Q: What does DFT-HSE06 give for Cl occupying the oxygen site in underdense a-InGaZnO4 (ρ = 5.24 g cm⁻³) (at an O position whose bonds measured 1.99 and 2.00 Å to Zn and 2.05 and 2.16 Å to In before the defect was created) (remark: a learned potential made the glass; not checked against measurements; one site in one model; the ion has left its site, so it's more like an interstitial near a neutral vacancy; includes a lasting rearrangement of the glass)?
A: The (+/-) charge transition level below the CBM is -0.69 eV.